First-principles data

HSE06 on r2SCAN geometries predicts that a Zn atom (bonded to 5 O; 3.64 Å from the defect) at an O vacancy holding one H (charge +1; as H on metal; the missing O was bonded to 2 In and 1 Zn; nearest metals In at 2.1 Å, In at 2.1 Å, Zn at 2.7 Å, Zn at 3.6 Å and Zn at 3.6 Å) in amorphous InGaZnO4 of low density (5.53 g/cm³) (remark: such values missed their lab check; a learned potential made the glass) has a quadrupole coupling C_Q of ⁶⁷Zn of -14.7 MHz.